DFT results

crystal  symmetry  case  theory  result
Sc3S2  R-3m  +1.2% uniaxial strain along [0001]  r²SCAN  resistivity times mean free path, ρλ (along c) 18.91 10⁻¹⁶ Ω m²; energy relative to the unstrained cell 1.104 meV/atom; uniaxial stress, positive in tension 1.477 GPa
AlBaSnZn2  I4mm, tetragonal  -  r²SCAN  resistivity times mean free path, ρλ (along c) 19.52 10⁻¹⁶ Ω m²
Au2BaSn  R-3m, rhombohedral  -  r²SCAN  resistivity times mean free path, ρλ (along c) 133.2 10⁻¹⁶ Ω m²
Cu2Ga2MgZn  P-3m1, trigonal  -  PBEsol  resistivity times mean free path, ρλ (along c) 8.644 10⁻¹⁶ Ω m²
SrPt2ZnCd  I-4m2  on the lattice of SrPt2ZnIn  PBEsol  resistivity times mean free path, ρλ (along c) 11.49 10⁻¹⁶ Ω m²
AsCaPPd2  I4mm, tetragonal  -  r²SCAN  resistivity times mean free path, ρλ (along c) 9.944 10⁻¹⁶ Ω m²
Al3CuLa  I4mm, tetragonal  on the lattice of LaAuAl3  r²SCAN  resistivity times mean free path, ρλ (along c) 25.40 10⁻¹⁶ Ω m²
Sc3Cu2Al  P4/mmm  on the lattice of Ti3Cu2Al  r²SCAN  resistivity times mean free path, ρλ (along c) 8.032 10⁻¹⁶ Ω m²
PdNiAgIn2  P3m1  at 12 GPa  PBEsol  resistivity times mean free path, ρλ (along c) 10.70 10⁻¹⁶ Ω m²
RuCo2Al3  P4/mmm  -  r²SCAN  resistivity times mean free path, ρλ (along c) 20.37 10⁻¹⁶ Ω m²
BaCa2PtY  P4/mmm, tetragonal  -  PBEsol  resistivity times mean free path, ρλ (along c) 21.78 10⁻¹⁶ Ω m²; Poisson's ratio (Hill average) 0.289; longitudinal speed of sound in a polycrystal 3.518 km/s; transverse speed of sound in a polycrystal 1.916 km/s; elastic Debye temperature 193.4 K
CuLaSb  P63mc, hexagonal  on the lattice of LaPtSb  PBEsol  resistivity times mean free path, ρλ (along c) 13.10 10⁻¹⁶ Ω m²